DFT results

| compound | symmetry | functional | shear modulus (VRH average) [GPa] | Young's modulus E in the Hill approximation [GPa] | max. Γ phonon freq. (computed cell) [cm^-1] | E$_{mix}$ (ref. CsLiTeCl$_6$ and CsLiTeBr$_6$, both P312) [meV/atom] | Hill-averaged Poisson ratio | v$_L$ (polycrystal) [km s⁻¹] |
|---|---|---|---|---|---|---|---|---|
| CsLiTeBr$_5$Cl | No. 1 | PBEsol | 4.47 | 11.88 | 280.6 | -0.468 | 0.328 | 2.228 |